With RPBE ΔSCF on r2SCAN+rVV10 geometries, we obtain for a surface Ru atom (bonded to 9 Ru, and to Cl of the adsorbate; 1.2 Å below the adsorbate-free surface's top heavy atom; one of 4 alike) beside reacted Si2Cl6 (split into Cl4Si2 (on O and Ru) and 2 × Cl (on Ru)) on Ru(0001), with a quarter layer of O in hcp hollows (2×2) (coverage 0.99 per nm²) (remark: its lab check passed, but had no case like this; other products may be lower) an E_B(Ru 3d5/2) (E_F = 0, calibrated to one experimental line) of 279.68 eV and a ΔBE(Ru 3d5/2) vs. the substrate peak of -0.32 eV. With PBEsol ΔSCF on r2SCAN+rVV10 geometries, we obtain for a surface Ru atom (bonded to 6 Al and 4 Ru, and to C of the adsorbate; 0.1 Å above the adsorbate-free surface's top heavy atom; one of 2 alike) beside reacted HfCp(NMe2)3 (split into C11H22HfN3 (on Al and Ru) and H (on Ru)) on bare RuAl(110) surface (at a coverage of 1.00/nm²) (remark: its lab check passed, but had no case like this; its calibration, in a metal, may not carry over; other products may be lower) an E_B(Ru 3d5/2) (E_F = 0, calibrated to one experimental line) of 278.63 eV.